Calculated properties

With AM05, we obtain for PdCrO4 in Cmmm (magnetic ordering: 120° spiral) (remark: doubtful: it includes the strain energy of another functional's geometry) a relative energy (ferromagnetic start = 0) of 11.72 meV per Cr atom. Calculations on chromium ditelluride in C2/m (magnetic ordering: 120° spiral) with WC (remark: doubtful) yield a relative energy (ferromagnetic start = 0) of 51.52 meV per Cr atom. Calculations on CrPd6Zn in P4/mmm (magnetic ordering: 120° spiral) with PBEsol (remark: doubtful) yield a relative energy (ferromagnetic start = 0) of -33.09 meV per Cr atom. With LDA, we obtain for CrNi3Al2 in Cmmm (spins 120° spiral) (remark: doubtful) a relative energy (ferromagnetic start = 0) of 92.35 meV per Cr atom. Calculations on chromium diboride in Cmmm (moments alternating up-down-up-down) with LDA (remark: doubtful: it includes the strain energy of another functional's geometry) yield a relative energy (ferromagnetic start = 0) of -7.294 meV per Cr atom. With WC, we obtain for Sc2CrAuC in Cmmm (↑↑↓) (remark: doubtful: it includes the strain energy of another functional's geometry) a relative energy (ferromagnetic start = 0) of 16.10 meV per Cr atom. Calculations on FrCrS2 in R-3m (up-up-down-down antiferromagnetic order) with BLYP+U (remark: doubtful) yield a relative energy (ferromagnetic start = 0) of 51.28 meV per Cr atom. With AM05, we obtain for Ta4Cr3C7 in R3 (120-degree spin ordering) (remark: doubtful: it includes the strain energy of another functional's geometry) a relative energy (ferromagnetic start = 0) of -44.59 meV per Cr atom. With PBEsol, we obtain for CrRh2Se4 in C2/m (magnetic ordering: 120° spiral) (remark: doubtful) a relative energy (ferromagnetic start = 0) of -53.66 meV per Cr atom. With r2SCAN, we obtain for RuCrSb2 in Pmc21 (spins up-down-up-down) (remark: doubtful) a relative energy (ferromagnetic start = 0) of 135.5 meV per Cr atom. With r2SCAN, we obtain for MgCrF5 in C2/c (up-up-down-down antiferromagnetic order) (remark: doubtful: differences from other cells or methods may come from unequal k-meshes, smearings or other settings) a relative energy (ferromagnetic start = 0) of 22.57 meV per Cr atom. With r2SCAN, we obtain for Ti3CrCN in Amm2 (↑↑↓) (remark: doubtful) a relative energy (ferromagnetic start = 0) of 8.628 meV per Cr atom. Calculations on 2H-cuprous chromite (magnetic ordering: 90° spiral) with HSE06 (remark: doubtful: the k-mesh, or the interpolation on it, may be too coarse) yield a relative energy (ferromagnetic start = 0) of -0.066 meV per Cr atom. With PBEsol, we obtain for Ag2CrO2 in P-3m1 (magnetic ordering: 120° spiral) (remark: doubtful) a relative energy (ferromagnetic start = 0) of 19.11 meV per Cr atom. Calculations on α-Sr2CrO4 in I4/mmm (↑↑↓) with r²SCAN-L (remark: doubtful: it includes the strain energy of another functional's geometry) yield a relative energy (ferromagnetic start = 0) of 62.76 meV per Cr atom. Calculations on Zr2Ti2CrN5 in Cm (spins up-up-down) with LDA (remark: doubtful: it includes the strain energy of another functional's geometry) yield a relative energy (ferromagnetic start = 0) of 128.2 meV per Cr atom.